Crystal; Space group; System; Functional; Remark; Theoretical minimum vertical band gap [eV]
MoS3SeW; Pmc2_1, orthorhombic; -; HSE06+D3; -; 2.074
Pb2Sn2S3Se; R-3m; (10-10) surface, 4.8 Å film; SOGGA; -; 0.205
ordered Rb0.2K0.8F; -; (110)-oriented film, t_film ≈ 11 Å, surface ∥ parent {321}_cubic, outermost K → Tl; HSE06; -; 5.907
ZrSn2Se6 (zirconium tin selenide); R-3, rhombohedral; nanosheet, 1-layer; LDA; -; 0.469
(110)-oriented ordered Ge0.75Si0.25 surface; I-42d, tetragonal; 11.9 Å slab, dangling bonds saturated with H; HISS; -; 1.827
BaAgSbSe3; P21/m; -; HISS+SOC; -; 1.589
OS2Sb2; Cmc2_1, orthorhombic; -; HISS+SOC; -; 1.226
(110)-oriented AsPSr2Zn surface; Cmc2_1, orthorhombic; t_film = 8.2 Å; optB88-vdW; -; 0.988
GaHgITe; P3m1, trigonal; nanosheet, 1-layer; rVV10; -; 1.293
PbSn2Se2Te; P3m1; (11-20) surface, 8.6 Å film; HISS+SOC; -; 1.445
Sn4GeSe5; I4; (100) surface, 13.9 Å film; HISS; -; 0.723
rutile MoO2; P42/mnm; (110) surface, 3.5 Å film; HISS; doubtful; 0.643
ZrSn2S6 (zirconium tin sulfide); P-31m, trigonal; nanosheet, number of layers: 3; GW (G₀W₀@PBE); -; 2.011
(11-20)-oriented Br6GeScTl surface; P312, trigonal; t_film = 10.5 Å; HSE06; -; 3.783
(010)-oriented ordered Mg0.5Hg0.5S surface; Pna2_1, orthorhombic; t_film = 4.1 Å; TM; -; 2.564
ilmenite-type ZnGeO3; R-3; (10-11) surface, 4.1 Å film; HSE06; -; 4.059